Calculated properties

surface reaction MoBr<sub>2</sub>(ads) + H(ads) → MoBr(ads) + HBr(ads) on Mo(110) | RPBE//rev-vdW-DF2 (remark: this method puts whole depositions too far uphill) | ΔE of reaction with adsorbates at infinite separation 2.46 eV
reaction Ti(Cp)* + H* → Ti* + CpH* on Al-terminated γ-TiAl(110) | RPBE//rev-vdW-DF2 (remark: this method puts whole depositions too far uphill) | ΔE of reaction with adsorbates at infinite separation 2.68 eV
InP(100)-(2×2), ending in P dimers with one H each, etch step *In + *PH2 + HF(g) → *In-F + PH3(g) (HF turning PH2 into PH3; once the site has reacted with 1 HF), simulation cell with a 1.39 nm² cross-section parallel to the surface | HSE06-D3(BJ)//r2SCAN+rVV10 (remark: not checked against measurements; its electronic state is in doubt) | reaction energy at infinite separation of both reactants and products 2.54 eV
SiOCH, modeled as methylated amorphous SiO<sub>2</sub> with 2.8 Si-CH<sub>3</sub> and 1.4 OH per nm², reaction Ru(tmm)(CO)3 → Ru(tmm)(CO)2* + CO (Ru(tmm)(CO)3 = tricarbonyl(trimethylenemethane)ruthenium) at a full inhibitor layer of HCOOH (bound by HCOOH + OH* → CHO2* + H2O; 1.4 per nm²), less one molecule per cell,, cell footprint 1.45 nm² | rev-vdW-DF2//r2SCAN+rVV10 (remark: not checked against measurements; one patch of a glass that a learned potential made; the slab may have a lower form) | final-state energy with products adsorbed, relative to reactants at infinite separation 1.05 eV | reaction energy including product desorption, relative to the separated reactants 1.25 eV
the reaction C2H5* → C2H4* + H* on Pt(111) | rev-vdW-DF2 (remark: not checked against measurements) | ΔE of reaction with adsorbates at infinite separation -0.29 eV
a-Na<sub>2</sub>Si<sub>2</sub>O<sub>5</sub>, reaction Si-O + H2O → Si-OH + H-O of one molecule with one Si-O bond, attack at Si with 4 O nearest neighbors, breaking a typical 1.63 Å bond to O, which has 2 Si and 1 Na neighbors and bond angles of 117° and 122° with that bond | rev-vdW-DF2 on r2SCAN+rVV10 geometries (remark: the same calculation in r2SCAN+rVV10 missed its lab check on reaction energies; a learned potential made the glass; other bonds change too; the search is unsure in glasses with a metal) | reaction energy ΔE referenced to the isolated molecule and the bare glass, negative if favorable 0.12 eV
a-Al<sub>2</sub>O<sub>3</sub> with an OH site density of 7.2 sites/nm², reaction OctPO3H2 → C8H18O3P* + H* (by O-H scission; OctPO3H2 = octylphosphonic acid), cell footprint 2.22 nm² | HSE06-D3(BJ)//r2SCAN+rVV10 (remark: not checked against measurements; one patch of a glass that a learned potential made; other bonds change too; the slab has a lower form) | E(adsorbed products) − E(separated reactants), with the surface annealed -2.81 eV
Ta(NH)F<sub>3</sub>(ads) → TaNF<sub>3</sub>(ads) + H(ads) on ε-TaN(10-11) (N termination) | optB88-vdW//rev-vdW-DF2 (remark: this method puts whole depositions too far uphill) | ΔE of reaction with adsorbates at infinite separation -0.79 eV